Calculated properties

* α-cristobalite SiO2(101) with 4.9 single silanols per nm², band of the O-H stretch of weakly hydrogen-bonded OH bonded to Si (the higher in wavenumber of 2 such; 2 modes per cell) at the reacting site after the step O-MoOCl3* + H → O-MoOCl2* + HCl (earlier: MoOCl4 binds at O-H and loses Cl as HCl), 1.6 nm² cell: r2SCAN+rVV10 (remark: such values missed their lab check in r2SCAN+rVV10; the product may have lower forms) ω_harm (intensity-weighted mean) 3754 cm-1, harmonic vibrational frequency upon H-to-D isotopic substitution 2734 cm-1
* a-InGaZnO4 (6.9 OH/nm²), band of the bend of OH bonded to Ga and In (the 4th highest in wavenumber of 4 such; one mode per cell) at the reacting site before the step O-H* + WF6 → O-WF5* + HF, lateral cell size 1.2 nm²: r2SCAN+rVV10 (remark: such values missed their lab check in r2SCAN+rVV10; one small patch, and a learned potential made the glass; less sure, as it couples to atoms that were held) wave number (harmonic) 392 cm-1, harmonic vibrational frequency upon H-to-D isotopic substitution 316 cm-1
* adsorbate-free Si(001)-(2x1), band of the bend of SiH bonded to Ge and two Si (2 modes per cell) at the reacting site after the step Ge2H6(g) → Ge2H5* + H* (at the two atoms of one dimer (bare Si and bare Ge)), lateral cell size 2.4 nm²: rev-vdW-DF2 (remark: the product may have lower forms) ω_harm (intensity-weighted mean) 592 cm-1
* β-Si3N4(0001) with surface densities of 6.0 nm⁻² for NH2 and 6.0 nm⁻² for NH, band of the Hf-N stretch of N bonded to two C and Hf (mixed with the rock of CH3 bonded to N; one mode per cell) at the reacting site before the step N-Hf(NH2)(NMe2)2* + NH3 → N-Hf(NH2)2(NMe2)* + HNMe2 (earlier: Hf(NMe2)4 binds at N-H and loses NMe2 as HNMe2, then NH3 replaces the grafted group's NMe2 with NH2, releasing HNMe2), lateral cell size 1.5 nm²: rev-vdW-DF2 (remark: such values missed their lab check in r2SCAN+rVV10) wave number (harmonic) 515 cm-1
* clean Ru(0001), band of the rock of CH3 bonded to N (mixed with the antisymmetric deformation of CH3 bonded to N; the highest in wavenumber of 4 such; 5 modes per cell) at the reacting site after the step Ta(NMe2)5 → Ta(NMe2)4* + NMe2*, lateral cell size 1.0 nm²: PBEsol (remark: such values missed their lab check in r2SCAN+rVV10; another conformer than in r2SCAN+rVV10; the product may have lower forms) ω_harm (intensity-weighted mean) 1203 cm-1
* monoclinic HfO2 (P21/c), Ta on Hf's site next to interstitial H, charge -1, C1 symmetry, local vibrational mode: the 2nd highest of 3: HSE06 at r2SCAN's lattice wave number within the harmonic approximation 1299 cm-1